Simulation summary

Q: What does DFT-PBE give for the Sc-Nb-V-Mo compound ScNbVMo [Pm] (+2.25% uniaxial strain along [100])?
A: The density of states within about 0.2 eV of the Fermi energy is 1.316 states/eV per atom, the mean Fermi speed is 2.752 10⁵ m/s, the energy relative to the unstrained structure is 2.089 meV atom⁻¹ and the uniaxial stress σ (positive in tension) is 1.437 GPa.

Task: estimate the DFT-PBE result for In3Cu5O4 [C2] (+2.25% biaxial strain in the (100) plane, other dimensions held).
Answer: energy relative to the unstrained structure 2.335 meV atom⁻¹ and mean in-plane stress (negative in compression) 1.426 GPa

Task: estimate the DFT-PBEsol result for ordered Hf$_{0.125}$Ti$_{0.875}$Si [Pm] (-1.5% biaxial strain in the (001) plane).
Answer: first-shell Ti bond distance (max.) 2.794 angstrom and (001) out-of-plane strain 1.373 %

Task: estimate the DFT-PBEsol result for La8S [P-62m].
Answer: density of states within about 0.2 eV of the Fermi energy 1.338 states/eV per atom